Calculated properties

Calculations on NiAlSi (F-43m, #216) with the RPA on formation and cohesion (on r2SCAN's orbitals) yield a formation energy from exact exchange plus RPA correlation (EXX+RPA) of -0.44 eV/atom and a RPA cohesive energy of 4.43 eV/atom.
With the RPA on formation and cohesion (on r2SCAN's orbitals), we obtain for LuPd₂Ag₂ (Cmmm, #65) a formation energy from exact exchange plus RPA correlation (EXX+RPA) of -0.60 eV/atom and a RPA cohesive energy of 3.94 eV/atom.
Calculations on VO (C2/m, #12) with the RPA on formation and cohesion (on r2SCAN's orbitals) (remark: from bcc V and O2 molecules) yield a formation energy from exact exchange plus RPA correlation (EXX+RPA) of -2.00 eV/atom. When VO (face-centred cubic, Fm-3m) is measured, the formation enthalpy is -431.8 kJ/mol (298 K).
With the RPA on formation and cohesion (on r2SCAN's orbitals), we obtain for ZrNbCN (P4/nmm, #129) (remark: from hcp Zr) a formation energy from exact exchange plus RPA correlation (EXX+RPA) of -1.25 eV/atom.
With the RPA on formation and cohesion (on r2SCAN's orbitals), we obtain for Na₃Pd (Pnma, #62) a formation energy from exact exchange plus RPA correlation (EXX+RPA) of -0.04 eV/atom and a RPA cohesive energy of 1.69 eV/atom.